Calculated properties

PbZrO2Br2 [P4mm] by PBE+D3(BJ) (remark: doubtful) => hole mass (harmonic mean over directions) 1.033 m_e
PbMg4Se5 [Imm2] by DFT-LDA (remark: doubtful) => hole mass (harmonic mean over directions) 1.807 m_e
Ge3Si3N8 [P31c], +1% biaxial strain in the (0001) plane by GLLB-SC => hole mass (harmonic mean over directions) 1.612 m_e
GeSi11 [C2], +0.75% shear, axes [100] and [010] by DFT (PBEsol) => hole mass (harmonic mean over directions) 0.206 m_e
In5GaSe6, ultrathin sheet, biaxial in-plane strain ε = +1.5% by r2SCAN meta-GGA (remark: doubtful) => hole mass (harmonic mean over directions) 4.141 m_e
AlB4N5 [R3m] by GFN1-xTB (tight binding) (remark: doubtful) => hole mass (harmonic mean over directions) 2.751 m_e
YInSc8Ga2N12 [C2/m] by DFT (PBEsol) => hole mass (harmonic mean over directions) 0.377 m_e
Pb3SnTi2O9 [Cm], -1% uniaxial strain along [010] by r²SCAN+SOC => hole mass (harmonic mean over directions) 0.634 m_e, energy relative to the unstrained cell 0.301 meV/atom, uniaxial stress, positive in tension -0.954 GPa
SnSi5 [P21/m], +1% biaxial strain in the (001) plane by r2SCAN meta-GGA => hole mass (harmonic mean over directions) 0.236 m_e, energy relative to the unstrained cell 2.642 meV/atom, mean in-plane stress, positive in tension 1.867 GPa
beta-Ge3N4 [P63/m], +1.5% strain applied along the [1-100] axis by DFT (PBEsol) (remark: doubtful) => hole mass (harmonic mean over directions) 4.913 m_e
ordered AlSb0.5As0.5 [P-4m2] by PW91 => hole mass (harmonic mean over directions) 0.175 m_e
ScCdInO4 [Imma], +1.5% strain applied along the [100] axis by r2SCAN meta-GGA => hole mass (harmonic mean over directions) 2.363 m_e
tetragonal CsSnI3 by r2SCAN meta-GGA => hole mass (harmonic mean over directions) 0.080 m_e
Ba2CaWO6 [I4/m], -1.5% (110) biaxial strain by r2SCAN meta-GGA (remark: doubtful) => hole mass (harmonic mean over directions) 2.492 m_e
AlSb [F-43m] by PW91 => hole mass (harmonic mean over directions) 0.173 m_e; vs observed: hole mass 0.4 m_e
AgScPt3O8 [R3m] by DFT (PBEsol) (remark: doubtful) => hole mass (harmonic mean over directions) 4.701 m_e
Mg4CdHgAs4 [Pm] by vdW-DF-cx (remark: doubtful: the gap is so narrow that the bands may be inverted) => hole mass (harmonic mean over directions) 0.938 m_e
Sn2Ge2SeTe3 [Cm], -3% strain applied along the [001] axis by DFT (PBE) (remark: doubtful: the gap is so narrow that the bands may be inverted) => hole mass (harmonic mean over directions) 0.226 m_e
KNaH4N2 [Pm], under 4.5 GPa by r2SCAN meta-GGA (remark: doubtful) => hole mass (harmonic mean over directions) 1.233 m_e
MgTiO3 [P4mm] by DFT-LDA (remark: doubtful) => hole mass (harmonic mean over directions) 1.422 m_e
FeGa3 [P42/mnm], +1.2% (001) biaxial strain by DFT-LDA => hole mass (harmonic mean over directions) 1.469 m_e
cubic CaTiO3 by WC (remark: doubtful) => hole mass (harmonic mean over directions) 1.151 m_e
Ca2MgZn3O6 [R3], -3% (0001) biaxial strain, out-of-plane dimension fixed by DFT (PBE) => hole mass (harmonic mean over directions) 2.108 m_e, energy relative to the unstrained cell 18.27 meV/atom, mean in-plane stress, positive in tension -7.164 GPa
W2Mo2Se3Te5 [P3m1], +1% strain applied along the [0001] axis by rev-vdW-DF2 => hole mass (harmonic mean over directions) 0.777 m_e, energy relative to the unstrained cell 0.243 meV/atom, uniaxial stress, positive in tension 0.424 GPa